First-principles data

We ran MACE-MPA-0 (machine-learned potential) on CoCu3Sc4 in No. 123 and found that its VRH shear modulus G is 42.81 GPa, its Young's modulus (Voigt–Reuss–Hill average) is 110.2 GPa, its C11 is 144.0 GPa, its C12 is 55.66 GPa, its C13 is 59.68 GPa and its C33 is 139.4 GPa.

We ran SevenNet-l3i5 (machine-learned potential) on InO3Si in No. 162 and found that its VRH shear modulus G is 45.74 GPa, its Young's modulus (Voigt–Reuss–Hill average) is 119.3 GPa, its C11 is 198.7 GPa, its C12 is 91.40 GPa, its C13 is 50.37 GPa and its C33 is 150.8 GPa.

When Al2MgTe4 in No. 40 is calculated with DFT (PBEsol), the VRH shear modulus G is 14.42 GPa, the Young's modulus (Voigt–Reuss–Hill average) is 37.01 GPa, the Poisson's ratio (Voigt–Reuss–Hill average) is 0.283, the longitudinal acoustic velocity (polycrystalline average) is 3.300 km/s and the S-wave velocity of the polycrystalline material is 1.814 km/s.

When ZnCd5S2Te4 in P3m1 is calculated with PET-OMat-S (machine-learned potential), the VRH shear modulus G is 14.83 GPa, the Young's modulus (Voigt–Reuss–Hill average) is 39.62 GPa, the C11 is 60.31 GPa, the C12 is 31.50 GPa, the C13 is 26.49 GPa and the C33 is 72.39 GPa.

When CsRbCaFeH6 in P3m1 is calculated with PET-OMat-S (machine-learned potential), the VRH shear modulus G is 13.07 GPa, the Young's modulus (Voigt–Reuss–Hill average) is 31.23 GPa, the C11 is 30.04 GPa, the C12 is 9.21 GPa, the C13 is 2.53 GPa and the C33 is 72.37 GPa.

When Br5ClZr2 in No. 38 is calculated with r²SCAN+D3(BJ), the VRH shear modulus G is 8.89 GPa, the Young's modulus (Voigt–Reuss–Hill average) is 22.09 GPa and the Poisson's ratio (Voigt–Reuss–Hill average) is 0.243.

When Co5CuNi in No. 107 is calculated with EAM (force field), the VRH shear modulus G is 64.92 GPa, the Young's modulus (Voigt–Reuss–Hill average) is 172.5 GPa, the C11 is 283.7 GPa, the C12 is 76.64 GPa, the C13 is 145.1 GPa and the C33 is 209.9 GPa.

We ran DFT (PBEsol) on BiHInRb in No. 160 and found that its VRH shear modulus G is 10.92 GPa, its Young's modulus (Voigt–Reuss–Hill average) is 27.78 GPa, its C11 is 43.87 GPa, its C12 is 20.66 GPa, its C13 is 8.20 GPa and its C33 is 28.99 GPa.

When Co2Hf2InIr2Pb in No. 115 is calculated with PET-OMat-S (machine-learned potential), the VRH shear modulus G is 61.17 GPa, the Young's modulus (Voigt–Reuss–Hill average) is 162.6 GPa, the C11 is 253.3 GPa, the C12 is 91.29 GPa, the C13 is 130.9 GPa and the C33 is 211.9 GPa.

We ran DFT (PBEsol) on BiOF in R-3m (on the lattice of HoOF) and found that its VRH shear modulus G is 39.53 GPa, its Young's modulus (Voigt–Reuss–Hill average) is 112.3 GPa, its C11 is 290.5 GPa, its C12 is 210.0 GPa and its C13 is 206.8 GPa.

We ran SevenNet-0 (machine-learned potential) on ScPtPd2 in P4/mmm and found that its VRH shear modulus G is 42.54 GPa, its Young's modulus (Voigt–Reuss–Hill average) is 116.4 GPa, its C11 is 190.3 GPa, its C12 is 129.0 GPa, its C13 is 120.4 GPa and its C33 is 207.0 GPa.

We ran DFT (PBEsol) on Ga4P3Sb in No. 186 and found that its VRH shear modulus G is 45.13 GPa, its Young's modulus (Voigt–Reuss–Hill average) is 112.5 GPa, its C11 is 138.8 GPa, its C12 is 46.87 GPa and its C13 is 31.66 GPa.

When HfMo2N2Ti in No. 6 is calculated with MACE-MPA-0 (machine-learned potential), the VRH shear modulus G is 85.26 GPa, the Young's modulus (Voigt–Reuss–Hill average) is 227.7 GPa, the Poisson's ratio (Voigt–Reuss–Hill average) is 0.335, the longitudinal acoustic velocity (polycrystalline average) is 5.954 km/s, the S-wave velocity of the polycrystalline material is 2.964 km/s and the Debye temperature ΘD from the average sound velocity is 424.1 K.

We ran PET-OMat-S (machine-learned potential) on ScRh2CoB in P4/mmm and found that its VRH shear modulus G is 97.58 GPa, its Young's modulus (Voigt–Reuss–Hill average) is 248.2 GPa, its C11 is 382.1 GPa, its C12 is 95.14 GPa, its C13 is 89.47 GPa and its C33 is 322.8 GPa.

When NSiZr3 in No. 63 is calculated with PET-OMat-S (machine-learned potential), the VRH shear modulus G is 86.24 GPa, the Young's modulus (Voigt–Reuss–Hill average) is 218.2 GPa, the Poisson's ratio (Voigt–Reuss–Hill average) is 0.265, the longitudinal acoustic velocity (polycrystalline average) is 6.530 km/s, the S-wave velocity of the polycrystalline material is 3.693 km/s and the Debye temperature ΘD from the average sound velocity is 479.5 K.

We ran PET-OMAD-S+D3(BJ) (machine-learned potential) on Al8AsN7 in No. 42 and found that its VRH shear modulus G is 89.76 GPa, its Young's modulus (Voigt–Reuss–Hill average) is 229.8 GPa, its Poisson's ratio (Voigt–Reuss–Hill average) is 0.280, its hardness (Vickers, empirical estimate) is 13.55 GPa, its longitudinal acoustic velocity (polycrystalline average) is 9.117 km/s and its S-wave velocity of the polycrystalline material is 5.040 km/s.